Q: What does DFT-PBEsol give for CuBiTeSe (space group R3m, rhombohedral)?
A: The ΔHf is -0.18 eV per atom.

Task: estimate the r2SCAN+rVV10 result for SnGe4Se5 (space group Pnma, orthorhombic).
Answer: ΔHf -0.26 eV per atom